{"formula": "AlPr2Ge6", "sg": "C2/m", "case": "(11-1)-oriented surface, terminated by a half layer of Ge, with 3 Ge beneath", "xc": "DFT-r2SCAN", "work function [eV]": 4.10}
{"formula": "ZnNi4Ti3", "sg": "R-3m", "case": "(01-12)-oriented surface, terminated by a half layer of Ni, with TiZn beneath", "xc": "DFT-r2SCAN", "work function [eV]": 3.56}
{"formula": "Al3AuLa", "sg": "I4mm", "case": "(101)-oriented surface, terminated by a half layer of La, with Al beneath", "xc": "DFT-r2SCAN", "work function [eV]": 3.04}
{"formula": "RhMnAs", "sg": "P-62m", "case": "(10-10)-oriented surface, Mn-terminated, with As beneath", "xc": "DFT-r2SCAN", "work function [eV]": 4.44}
{"formula": "Ru3YB2", "sg": "P6/mmm", "case": "(0001)-oriented surface, terminated by a half layer of YB2, with 3 Ru beneath", "xc": "DFT-r2SCAN", "work function [eV]": 3.54}
{"formula": "HfSc2Ba3O9", "sg": "P-3m1", "case": "(0001)-oriented surface, BaO3-terminated, with Hf beneath", "xc": "DFT-r2SCAN", "work function [eV]": 4.99}
{"formula": "In2Zr", "sg": "I4_1/amd", "case": "(001)-oriented surface, In-terminated, with Zr beneath", "xc": "DFT-r2SCAN", "work function [eV]": 3.86}
{"formula": "SnRhCuS4", "sg": "Imma", "case": "(011)-oriented surface, terminated by a half layer of Sn, with Cu beneath", "xc": "DFT-r2SCAN", "work function [eV]": 5.21}
{"formula": "PdNiLaSi2", "sg": "I-4m2", "case": "(001)-oriented surface, Si-terminated, with NiPd beneath", "xc": "DFT-r2SCAN", "work function [eV]": 4.76}
{"formula": "InAuSr", "sg": "Pnma", "case": "(100)-oriented surface, Sr-terminated, with In beneath", "xc": "DFT-r2SCAN", "work function [eV]": 2.53}
{"formula": "Ga3MgSr", "sg": "I-4m2", "case": "(001)-oriented surface, terminated by a half layer of Sr, with Ga beneath", "xc": "DFT-r2SCAN", "work function [eV]": 2.56}
{"formula": "AgAsS", "sg": "Pnma", "case": "(010)-oriented surface, terminated by a half layer of AgAsS, with AgAsS beneath", "xc": "DFT-r2SCAN", "work function [eV]": 4.90}
{"formula": "ReHo2B6", "sg": "Pbam", "case": "(010)-oriented surface, B-terminated, with B beneath", "xc": "DFT-r2SCAN", "work function [eV]": 4.71}
{"formula": "SnAl3Pt4Sr2", "sg": "P-4m2", "case": "(001)-oriented surface, Al-terminated, with 2 Pt beneath", "xc": "DFT-r2SCAN", "work function [eV]": 4.34}
{"formula": "Al3Cu2FeZr2Hf", "sg": "Amm2", "case": "(100)-oriented surface, Cu2Al3-terminated, with HfZr2Fe beneath", "xc": "DFT-r2SCAN", "work function [eV]": 4.47}
{"formula": "Chevrel phase Mo6TmSe8", "case": "(10-11)-oriented surface, terminated by a half layer of Tm, with Se beneath", "xc": "DFT-r2SCAN", "work function [eV]": 4.79}
{"formula": "Ge2Te3", "sg": "P-31m", "case": "(10-11)-oriented surface, Te-terminated, with Ge beneath", "xc": "r2SCAN+rVV10", "work function [eV]": 5.06}
{"formula": "SrPd2P2", "sg": "I4/mmm", "case": "(101) surface, ending in P over Pd", "xc": "DFT-r2SCAN", "work function [eV]": 4.64}
{"formula": "Ni3La2", "sg": "Cmce", "case": "(110)-oriented surface, terminated by a half layer of Ni, with LaNi beneath", "xc": "DFT-r2SCAN", "work function [eV]": 2.72}
{"formula": "Ru3Hf2Sb2", "sg": "R3m", "case": "(01-15)-oriented surface, Ru-terminated, with Hf and Ru beneath", "xc": "DFT-r2SCAN", "work function [eV]": 4.00}
{"formula": "FeNi4S4", "sg": "I-42m", "case": "(101)-oriented surface, S-terminated, with Ni, S and NiFe beneath", "xc": "DFT-r2SCAN", "work function [eV]": 5.50}
{"formula": "CdNd2Ge2", "sg": "P4/mbm", "case": "(110)-oriented surface, Nd-terminated, with 2 Cd beneath", "xc": "DFT-r2SCAN", "work function [eV]": 3.16}
{"formula": "Sc5Bi3S", "sg": "P63/mcm", "case": "(0001) surface, ending in half a plane of Sc2S over Sc3Bi3", "xc": "DFT-r2SCAN", "work function [eV]": 3.11}
{"formula": "Cr4ZnCuSe8", "sg": "F-43m", "case": "(111)-oriented surface, terminated by a half layer of Cr, with Cu beneath", "xc": "DFT-r2SCAN", "work function [eV]": 4.90}
{"formula": "YMgZn", "sg": "P-62m", "case": "(11-20) surface, ending in 2 Mg over 3 Zn", "xc": "DFT-r2SCAN", "work function [eV]": 3.64}
{"formula": "Ba7Ir6O19", "sg": "C2/m", "case": "(201) surface, ending in BaO over Ir", "xc": "DFT-r2SCAN", "work function [eV]": 3.53}
{"formula": "Sn3AuBa", "sg": "I4mm", "case": "(001)-oriented surface, Au-terminated, with 2 Sn beneath", "xc": "DFT-r2SCAN", "work function [eV]": 4.48}
{"formula": "Y2NS", "sg": "R-3m", "case": "(10-11)-oriented surface, S-terminated, with Y beneath", "xc": "DFT-r2SCAN", "work function [eV]": 3.86}
{"formula": "Sn2AuPtBa", "sg": "P4/nmm", "case": "(001)-oriented surface, terminated by a half layer of Au, with Sn beneath", "xc": "DFT-r2SCAN", "work function [eV]": 4.36}
{"formula": "In3Co", "sg": "P4_2/mnm", "case": "(111)-oriented surface, terminated by a half layer of In, with In beneath", "xc": "DFT-r2SCAN", "work function [eV]": 4.10}
{"formula": "Cu3BiSe4", "sg": "I-42m", "case": "(110)-oriented surface, terminated by a half layer of Se, with 2 Cu beneath", "xc": "DFT-r2SCAN", "work function [eV]": 5.48}
{"formula": "SrAu3Ga4", "sg": "P4/mmm", "case": "(100) surface, ending in SrAuGa2 over Au2Ga2", "xc": "DFT-r2SCAN", "work function [eV]": 3.61}